DFT results

vacuum-separated ZrO2 (101) slab containing 8 cation planes and constructed from the non-centrosymmetric orthorhombic structure (space group Pca2_1), polar along c, F⁻ addition (positive face) paired with O-to-F exchange (negative face), 1 of each per cell, in-plane area 37 Å² | one-shot HSE06 on r2SCAN+rVV10 orbitals and geometries (remark: not checked against measurements; the bare film is only metastable) | per-pair energy of placing charges on the bare film's surfaces by reaction with HF and elimination of H2O (negative means energetically favourable) -3.957 eV | ionisation energy change ΔIE from the bare film (bulk band-edge reference, two-face average) 0.44 eV
vacuum-separated Hf0.5Zr0.5O2 (011) slab containing 12 cation planes and constructed from the non-centrosymmetric orthorhombic structure (space group Pca2_1), Ps along c, interleaved Hf and Zr atomic layers, each surface carrying 3 H2O and the positive one donating 1 H⁺ to the negative one, counts per 37 Å² cell | r2SCAN on r2SCAN+rVV10 geometries (remark: not checked against measurements; the bare film is only metastable) | ΔE_ads per cell for H2O on the clean film (negative for exothermic adsorption) -10.174 eV